DFT results

trigonal HgCdSSe (P3m1), -1% biaxial strain in the (0001) plane
functional: B3LYP
theoretical Eg^dir: 1.010 eV

orthorhombic AlCuCo (Imma)
functional: PET-OMat-S (machine-learned potential)
E_f: -0.07 eV/atom

monoclinic VTaO₅ (P2₁/m), +3.6% biaxial strain in the (001) plane
functional: PBE+D3(BJ)
unit cell dimension a: 6.709 Å
unit-cell parameter b: 3.889 Å
c-axis lattice parameter: 6.788 Å
theoretical density: 5.849 g/cm3
mean nearest-neighbour distance: 1.807 Å
shortest O–X distance (X in the first shell): 1.586 Å

Al2TiO5 (Cmc21), +3% uniaxial strain along [010], other dimensions held
functional: DFT (PBEsol)
remark: doubtful
hole eff. mass (directional harmonic avg.): 1.201 m_0
strain-induced change in total energy: 9.006 meV per atom

Sn2Ge5C (P3m1)
functional: DFT (PBEsol)
E_f: 0.47 eV/atom

Zr3Nb2Cr3N8 (Pm)
functional: MACE-MPA-0 (machine-learned potential)
E_f: -1.01 eV/atom

orthorhombic Ni₅PtPd₂ (Cmmm)
functional: DFT (PBEsol)
total magnetic moment per atom: 0.55 μB/atom

tetragonal Pd₃YGe (P4mm), +1% biaxial strain in the (001) plane
functional: PET-MAD-S 1.6 (machine-learned potential)
strain-induced change in total energy: 1.372 meV per atom
average of the two in-plane principal stresses (tension taken as positive): 1.178 GPa

Bi₂PbSe₄, two-dimensional crystal, +3% uniaxial strain in its plane, at right angles to a shortest lattice vector
functional: WC
conduction band minimum below the vacuum level: 5.27 eV

CsPdIn (F-43m), at 1.5 GPa
functional: MACE-MPA-0 (machine-learned potential)
mean atomic volume: 31.2 Å³/atom

orthorhombic Ga₂NP (Amm2)
functional: r2SCAN+D3(BJ)
theoretical density: 4.251 g/cm3
mean nearest-neighbour distance: 1.976 Å
unit cell dimension a: 6.640 Å
unit-cell parameter b: 3.504 Å
c-axis lattice parameter: 18.58 Å
mean first-shell distance ⟨R⟩ for the Ga site: 1.970 Å

rhombohedral PbAgAu₄La₂ (R3̄m)
functional: LAK
remark: doubtful: it includes the strain energy of another functional's geometry
E_f: -0.69 eV/atom